DFT results

Compound & Case & Method & Remark & Initial-state part of the C 1s shift (relative to C bonded to H, 2 C and Zr in gaseous ZrCp(NMe2)3) [eV] \\
\hline
hydroxylated α-cristobalite SiO$_{2}$(101) (single silanols, 4.9 OH/nm²) & C atom (in C9H17N2O3Zr; bonded to H, 2 C and Zr; C-C 1.38 to 1.42 Å, C-Zr 2.53 Å) of the adsorbed product of the step O-Zr(C5H5)(NMe2)2* + O3 → O-Zr(NMe2)2(C5H5O3)* (earlier: ZrCp(NMe2)3 binds at O-H and loses NMe2 as HNMe2), coverage 0.61 × 10¹⁴ cm⁻² & r²SCAN ΔSCF on r²SCAN+rVV10 geometries & not checked against measurements; the product may have lower forms & 1.68 \\